compound	space group	system	theory	remark	result
pristine W(110)	-	bis(ethylbenzene)molybdenum adsorbed on a full inhibitor layer of pyridine (bound by pyridine → C5H4N* + ½ H2; 4.7 per nm²), less one molecule per cell,, 1.48 nm² surface unit cell, gas-phase pressure of 10 Pa	transition-state theory on rev-vdW-DF2//r²SCAN+rVV10	not checked against measurements; a structure isn't fully relaxed; with estimated vibrations	log10(θ) at adsorption-desorption equilibrium for the intact molecule, 250 °C, reactions ignored -4.3
product complex that precedes separation into Mo(NH2)F5 and SiF(NH2)3 in the vapor-phase MoF6 + Si(NH2)4 reaction	-	singlet; second reactant: a molecular model of an amino group; surface modeled: silicon nitride	ωB97X-D3(BJ)	-	S_rel (298 K, 1 bar, separated reactants as zero) -127.7 J/(mol K); net Hirshfeld charge on the first reactant moiety -0.29 e
the aqueous cleavage of the Si-O bond of Si(CH3)(OH)2-OSiH3 (a cluster model of a low-k organosilicate) by water (helped by H2SO4)	-	3 further explicit waters, etchant at 1 mol/L, its parts already together, associative path	ωB97M-V/SMD//B3LYP-D4	this method missed its lab check	ΔE_elec of the product complex vs. separated reactants -33.4 kJ mol⁻¹
hexagonal InN (indium nitride)	P6_3mc	1/3[-12-10](10-10) slip, cut at d = 2.04 Å, in-plane biaxial strain ε∥ = −2% (tension positive)	r²SCAN	-	magnitude of the slip displacement vector 3.477 Å
gaseous ZrI3	-	name: zirconium triiodide	binary-encounter-Bethe (BEB) theory on Hartree-Fock orbitals with an ωB97M-V threshold	not checked against measurements; Hartree-Fock's electronic state may differ from DFT's	electron-impact TICS at 50 eV 19.5 Å²; electron-impact TICS at 70 eV 19.2 Å²; electron-impact TICS at 100 eV 17.6 Å²; electron-impact TICS at 200 eV 12.9 Å²; electron-impact TICS at 500 eV 7.11 Å²; electron-impact TICS at 1000 eV 4.20 Å²
AlH(Me-amd) adsorbed on Al/Ir-terminated IrAl(110)	-	Me-amd: N,N'-dimethylacetamidinate	rev-vdW-DF2	a bond is so stretched that an adsorbate may be little more than its pieces	closest Al(ads)–Ir(surf) contact 2.42 Å; nearest-neighbor distance from adsorbate Al to surface Al 2.96 Å; closest H(ads)–Ir(surf) contact 1.64 Å; maximum Al-N bond length within the adsorbate 1.93 Å; maximum C-N bond length within the adsorbate 1.45 Å; internal Al-C bond length of the adsorbate 2.35 Å
amorphous InGaZnO4 of low density (4.75 g/cm³)	-	24 Zn atoms, defect-free, quenched sample 2	r²SCAN with semicore states	such values missed their lab check; a learned potential made the glass	absolute zinc-67 quadrupolar coupling C_Q averaged over all zinc atoms 29.9 MHz; mean absolute ⁶⁷Zn quadrupolar coupling constant C_Q over the 4 sites coordinated by 3 O atoms 54.7 MHz; mean absolute ⁶⁷Zn quadrupolar coupling constant C_Q over the 18 sites coordinated by 4 O atoms 25.2 MHz
Nb substituting for Al in a stack of amorphous Al2O3 sandwiched between Mo(110) electrodes, with 6.2 nm⁻² of excess O	-	2.1 Å from the outermost electrode plane at interface 1, site bonded to 5 O, 8.9×10¹³ cm⁻²	r²SCAN	one site in one model	number of electrons donated to the metal gate by the defect, Bader partitioning 0.26; d_min of the Nb atom (bond to O) 2.02 Å; net Bader charge of the Nb atom 2.04 e
ZnCl2 adsorbed at a hydroxylated wurtzite ZnO(0001) surface bearing 5.6 OH in bridging sites per nm²	-	adsorbed as the whole molecule, 0.92 per square nanometre	ωB97M-V//r²SCAN+rVV10	not checked against measurements; the slab has an unscreened polarization field; a bond of the surface opens	electronic adsorption energy ΔE_ads, exothermic negative -2.77 eV
wurtzite AlN with Gd on 41.7% of the cation sites	-	stress-free, one quasi-random Al28Gd20N48 cell, lowest unconstrained path found for polarization reversal in 48 formula units	GGA-PBEsol	not checked against measurements	ferroelectric switching energy barrier 33.3 meV per formula unit
hexagonal titanium aluminum carbide (Ti2AlC)	P6_3/mmc	interstitial O atom (O_{i}), lowest-energy site, O coordinated by 3 Al and 2 Ti, O from H2O with H2 as by-product	RPBE on rescaled r²SCAN geometries	not checked against measurements	heat of solution without zero-point correction -0.92 eV; impurity solution energy after r2SCAN zero-point correction -1.14 eV
slab model of the orthorhombic Pca21 HfO2 (001) surface (free-standing, 6 cation layers)	-	polar axis c, 1×2 cell, with 2 × (OH⁻ added on the positive face and H⁺ added on the negative face), doped with 1 Y for Hf and 1 interstitial H per 52 Å² cell, dopants in the outermost cation layer at the polarization's positive face	r²SCAN+rVV10	not checked against measurements	⟨ECoN⟩ of Y 4.8; mean yttrium bond length ⟨d⟩ 2.241 Å; mean Bader charge qB of yttrium 2.25 e; shortest Y–H distance 4.76 Å; bond-vector change averaged over bonds far from the dopants 0.01 Å